DFT results

We ran optB88-vdW//rev-vdW-DF2 on the WO₂I₂/W(110) adsorption system (remark: the same calculation in rev-vdW-DF2 missed its lab check on binding energies; some starts fell apart, so it may be short-lived) and found that its ΔG of adsorption at 200 °C and a pressure of 10 Pa, harmonic adsorbate model is -3.81 eV, its ΔG of adsorption at 300 °C and a pressure of 10 Pa, harmonic adsorbate model is -3.51 eV and its ΔG of adsorption at 400 °C and a pressure of 10 Pa, harmonic adsorbate model is -3.22 eV. When adsorbed AlHBr₂ on the Al-terminated γ-TiAl(110) surface is calculated with RPBE//rev-vdW-DF2 (remark: the same calculation in rev-vdW-DF2 missed its lab check on binding energies), the ΔG of adsorption at 200 °C and a pressure of 10 Pa, harmonic adsorbate model is -0.11 eV, the ΔG of adsorption at 300 °C and a pressure of 10 Pa, harmonic adsorbate model is 0.16 eV and the ΔG of adsorption at 400 °C and a pressure of 10 Pa, harmonic adsorbate model is 0.42 eV. When SiF₄ adsorbed on the Si-terminated (112) surface of tetragonal WSi₂ is calculated with r²SCAN+rVV10//rev-vdW-DF2 (remark: the same calculation in rev-vdW-DF2 missed its lab check on binding energies), the ΔG of adsorption at 200 °C and a pressure of 10 Pa, harmonic adsorbate model is 0.81 eV, the ΔG of adsorption at 300 °C and a pressure of 10 Pa, harmonic adsorbate model is 1.02 eV and the ΔG of adsorption at 400 °C and a pressure of 10 Pa, harmonic adsorbate model is 1.22 eV. When CH₂CCHCCH* on NiSi(010) (Ni/Si termination, cell with b < a < c) is calculated with optB88-vdW//rev-vdW-DF2 (remark: the same calculation in rev-vdW-DF2 missed its lab check on binding energies), the ΔG of adsorption at 200 °C and a pressure of 10 Pa, harmonic adsorbate model is -2.63 eV, the ΔG of adsorption at 300 °C and a pressure of 10 Pa, harmonic adsorbate model is -2.29 eV and the ΔG of adsorption at 400 °C and a pressure of 10 Pa, harmonic adsorbate model is -1.95 eV. We ran RPBE//rev-vdW-DF2 on the HCN/Rh(211) adsorption system (remark: the same calculation in rev-vdW-DF2 missed its lab check on binding energies) and found that its ΔG of adsorption at 200 °C and a pressure of 10 Pa, harmonic adsorbate model is -0.05 eV, its ΔG of adsorption at 300 °C and a pressure of 10 Pa, harmonic adsorbate model is 0.21 eV and its ΔG of adsorption at 400 °C and a pressure of 10 Pa, harmonic adsorbate model is 0.47 eV. When Co(iPr-amd)2 adsorbed on Co(0001) (iPr-amd: N,N'-diisopropylacetamidinate) is calculated with optB88-vdW//rev-vdW-DF2 (remark: the same calculation in rev-vdW-DF2 missed its lab check on binding energies), the ΔG of adsorption at 200 °C and a pressure of 10 Pa, harmonic adsorbate model is -1.56 eV, the ΔG of adsorption at 300 °C and a pressure of 10 Pa, harmonic adsorbate model is -1.20 eV and the ΔG of adsorption at 400 °C and a pressure of 10 Pa, harmonic adsorbate model is -0.84 eV. When the cyclo-CH(SiI₃)CHCHCHCH adsorption structure on CoSi(100) with Co/Si surface termination is calculated with r²SCAN+rVV10//rev-vdW-DF2 (remark: the same calculation in rev-vdW-DF2 missed its lab check on binding energies; the slab's lower magnetic state isn't used), the ΔG of adsorption at 200 °C and a pressure of 10 Pa, harmonic adsorbate model is -1.00 eV, the ΔG of adsorption at 300 °C and a pressure of 10 Pa, harmonic adsorbate model is -0.68 eV and the ΔG of adsorption at 400 °C and a pressure of 10 Pa, harmonic adsorbate model is -0.37 eV. When Mo((CH3)3CN)2(N(CH3)2)2 adsorbed on Mo/N-terminated β-Mo2N(001) is calculated with rev-vdW-DF2 (remark: this method missed its lab check on binding energies), the ΔG of adsorption at 200 °C and a pressure of 10 Pa, harmonic adsorbate model is -3.45 eV, the ΔG of adsorption at 300 °C and a pressure of 10 Pa, harmonic adsorbate model is -3.02 eV and the ΔG of adsorption at 400 °C and a pressure of 10 Pa, harmonic adsorbate model is -2.60 eV. When CH₂NH adsorbate on Si-terminated RhSi(011) with the MnP structure (lattice axes b < a < c) is calculated with RPBE//rev-vdW-DF2 (remark: the same calculation in rev-vdW-DF2 missed its lab check on binding energies), the ΔG of adsorption at 200 °C and a pressure of 10 Pa, harmonic adsorbate model is 0.57 eV, the ΔG of adsorption at 300 °C and a pressure of 10 Pa, harmonic adsorbate model is 0.84 eV and the ΔG of adsorption at 400 °C and a pressure of 10 Pa, harmonic adsorbate model is 1.11 eV. When AlI adsorbed on Al/Co-terminated CoAl(110) is calculated with RPBE//rev-vdW-DF2 (remark: the same calculation in rev-vdW-DF2 missed its lab check on binding energies), the ΔG of adsorption at 200 °C and a pressure of 10 Pa, harmonic adsorbate model is -1.42 eV, the ΔG of adsorption at 300 °C and a pressure of 10 Pa, harmonic adsorbate model is -1.17 eV and the ΔG of adsorption at 400 °C and a pressure of 10 Pa, harmonic adsorbate model is -0.92 eV. We ran RPBE//rev-vdW-DF2 on Ru(dmbd)(CO)3 adsorbed on Ru(0001) (dmbd: 2,3-dimethylbutadiene) (remark: the same calculation in rev-vdW-DF2 missed its lab check on binding energies; a ligand is bound by another atom than usual; some starts fell apart, so it may be short-lived) and found that its ΔG of adsorption at 200 °C and a pressure of 10 Pa, harmonic adsorbate model is 0.61 eV, its ΔG of adsorption at 300 °C and a pressure of 10 Pa, harmonic adsorbate model is 0.95 eV and its ΔG of adsorption at 400 °C and a pressure of 10 Pa, harmonic adsorbate model is 1.27 eV. We ran r²SCAN+rVV10//rev-vdW-DF2 on the AlCl₃/Mo(110) adsorption system (remark: the same calculation in rev-vdW-DF2 missed its lab check on binding energies; some starts fell apart, so it may be short-lived) and found that its ΔG of adsorption at 200 °C and a pressure of 10 Pa, harmonic adsorbate model is -1.50 eV, its ΔG of adsorption at 300 °C and a pressure of 10 Pa, harmonic adsorbate model is -1.26 eV and its ΔG of adsorption at 400 °C and a pressure of 10 Pa, harmonic adsorbate model is -1.02 eV.